Simulation summary

With PBEsol, we obtain for tetragonal BaPbO3 [I4/mcm, tetragonal] a formation energy of -1.79 eV atom⁻¹.
Measurements on AuZn (Pm-3m) find a formation enthalpy of -46.1 kJ/mol (298 K). Calculations on B2 AuZn with PBEsol (remark: doubtful: it includes the strain energy of another functional's geometry) yield a formation energy of -0.20 eV atom⁻¹.
Calculations on SrCu2Ga intermetallic [R-3m, rhombohedral] with PBEsol yield a formation energy of -0.25 eV atom⁻¹.
With TPSS, we obtain for GeSi3 [P21/m, monoclinic] (remark: doubtful: it includes the strain energy of another functional's geometry) a formation energy of 0.03 eV atom⁻¹.
Experiment gives Ge3N4 (phase not stated) a formation enthalpy of -65.3 kJ/mol (298 K). Calculations on beta-Ge3N4 [P63/m, hexagonal] with SevenNet-0 (machine-learned potential) yield a formation energy of -0.12 eV atom⁻¹.
Calculations on the barium tin lead oxide Ba4SnPbO8 [P2/m, monoclinic] with PBEsol (remark: doubtful: it includes the strain energy of another functional's geometry) yield a formation energy of -2.14 eV atom⁻¹.
When LiNbO3 (hexagonal, R3c) is measured, the formation enthalpy is -1365.2 kJ/mol (298 K). Calculations on paraelectric LiNbO3 with MACE-MPA-0 (machine-learned potential) yield a formation energy of -2.61 eV atom⁻¹.
Calculations on the hafnium zirconium nitride HfZrN2 [P-6m2, hexagonal] with LDA yield a formation energy of -2.14 eV atom⁻¹.
With LDA, we obtain for InGaSbBi [R3m, rhombohedral] a formation energy of 0.00 eV atom⁻¹.
As measured, ZrN (Fm-3m) has a formation enthalpy of -365.3 kJ/mol (fcc metal lattice, 298 K). With PBEsol, we obtain for rock-salt ZrN (remark: doubtful: it includes the strain energy of another functional's geometry) a formation energy of -1.96 eV atom⁻¹.
Calculations on ZnPt intermetallic [P213, cubic] with PBEsol yield a formation energy of -0.44 eV atom⁻¹.
In experiments on SrCrO4 (P21/c), the formation enthalpy is -1435 kJ/mol (monoclinic). Calculations on SrCrO4 [P21/c] with PBE (remark: doubtful: it includes the strain energy of another functional's geometry) yield a formation energy of -2.35 eV atom⁻¹.